First-principles data

1. Mg3WRh4 (I4/mmm), (100) surface, 10.9 Å film: DFT (PBEsol) surface energy 1.95 J/m2
2. InZnGeAs3 (0 1 0) (Cm, No. 8), film thickness 8.2 Å: r2SCAN+D3(BJ)-ATM surface energy 0.70 J/m2
3. BaY3Ru (Pmma), (001) surface, 19.9 Å film: hybrid DFT (HSE06) (remark: doubtful: it includes the strain energy of another functional's geometry) surface energy 0.56 J/m2
4. CdPbOCl2 (0 1 0) (P21/c, No. 14), film thickness 12.0 Å: DFT (r2SCAN) ionization potential 7.21 eV